When MnCs₃Cl₅ (I4/mcm, #140) is calculated with r²SCAN+U+rVV10 (remark: the magnetic order is undecided), the largest atomic magnetic moment is 4.30 μ_B, the saturation magnetisation μ_0M_s is 0.00 T and the min(E_non-FM) − E_FM is 0.0 meV per magnetic atom.
When SrHf2CoP4 (C2/m) is calculated with r²SCAN, the largest atomic magnetic moment is 1.35 μ_B, the saturation magnetisation μ_0M_s is 0.00 T, the absolute DOS spin polarization at E_F is 0.00 % and the min(E_non-FM) − E_FM is -48 meV per magnetic atom.
When ScTi4Co3Pd12 (P4mm) is calculated with r²SCAN (remark: the magnetic order is undecided), the largest atomic magnetic moment is 1.83 μ_B, the saturation magnetisation μ_0M_s is 0.12 T, the absolute DOS spin polarization at E_F is 65 % and the min(E_non-FM) − E_FM is 0.0 meV per magnetic atom.
When V₁₁NiO₁₈ (P1, #1) is calculated with HSE06, the largest atomic magnetic moment is 1.68 μ_B, the saturation magnetisation μ_0M_s is 0.12 T and the min(E_non-FM) − E_FM is -12 meV per magnetic atom.
We ran r²SCAN on VNaS₂ (I4̄2d, #122) and found that its largest atomic magnetic moment is 1.72 μ_B, its saturation magnetisation μ_0M_s is 0.25 T, its absolute DOS spin polarization at E_F is 100 % and its min(E_non-FM) − E_FM is 30 meV per magnetic atom.
When Co₃FeSmB (P6/mmm, #191) is calculated with r²SCAN (remark: 4f moments left out), the largest atomic magnetic moment is 2.95 μ_B, the saturation magnetisation μ_0M_s is 0.00 T, the absolute DOS spin polarization at E_F is 0.00 % and the min(E_non-FM) − E_FM is -6 meV per magnetic atom.
We ran r²SCAN+U+rVV10 on SnCrF₇ (Imma, #74) and found that its largest atomic magnetic moment is 2.40 μ_B, its saturation magnetisation μ_0M_s is 0.00 T and its min(E_non-FM) − E_FM is -4 meV per magnetic atom.
When Mn₆CdLi₇S₇Br₇ (P3, #143) is calculated with r²SCANh, the largest atomic magnetic moment is 4.29 μ_B, the saturation magnetisation μ_0M_s is 0.00 T and the min(E_non-FM) − E_FM is -73 meV per magnetic atom.
We ran r²SCAN on La2CoGa6 (Fm-3m) (remark: the magnetic order is undecided) and found that its largest atomic magnetic moment is 0.60 μ_B, its saturation magnetisation μ_0M_s is 0.00 T, its absolute DOS spin polarization at E_F is 0.00 % and its min(E_non-FM) − E_FM is -3 meV per magnetic atom.
We ran r²SCAN on Mn₂CaGeN₄ (P3₁21, #152) and found that its largest atomic magnetic moment is 3.06 μ_B, its saturation magnetisation μ_0M_s is 0.00 T, its absolute DOS spin polarization at E_F is 0.00 % and its min(E_non-FM) − E_FM is -37 meV per magnetic atom.
We ran r²SCAN+U on TiGeMoO₆ (Pc, #7) and found that its largest atomic magnetic moment is 1.02 μ_B, its saturation magnetisation μ_0M_s is 0.00 T and its min(E_non-FM) − E_FM is -73 meV per magnetic atom.
When FeMn₃Ta₂ (P4/mmm, #123) is calculated with r²SCAN, the largest atomic magnetic moment is 2.88 μ_B, the saturation magnetisation μ_0M_s is 0.00 T, the absolute DOS spin polarization at E_F is 0.00 % and the min(E_non-FM) − E_FM is -8 meV per magnetic atom.
We ran r²SCAN+U on Fe₂O(SO₄)₂·6H₂O (P1̄, #2) and found that its largest atomic magnetic moment is 3.70 μ_B, its saturation magnetisation μ_0M_s is 0.00 T and its min(E_non-FM) − E_FM is -195 meV per magnetic atom.
When Cr₂MgC (P6₃/mmc, #194) is calculated with PBEsol (remark: the magnetic order is undecided), the largest atomic magnetic moment is 0.26 μ_B, the saturation magnetisation μ_0M_s is 0.15 T, the absolute DOS spin polarization at E_F is 5 % and the min(E_non-FM) − E_FM is 0.0 meV per magnetic atom.
When Mn₅Nb₄Li₆H₃₀ (Imm2, #44) is calculated with r²SCAN (remark: the magnetic order is undecided), the largest atomic magnetic moment is 0.24 μ_B, the saturation magnetisation μ_0M_s is 0.04 T, the absolute DOS spin polarization at E_F is 87 % and the min(E_non-FM) − E_FM is 1 meV per magnetic atom.
When PtPd₂Ni₂ (R3̄m, #166) is calculated with r²SCAN, the largest atomic magnetic moment is 1.11 μ_B, the saturation magnetisation μ_0M_s is 0.00 T, the absolute DOS spin polarization at E_F is 0.00 % and the min(E_non-FM) − E_FM is -6 meV per magnetic atom.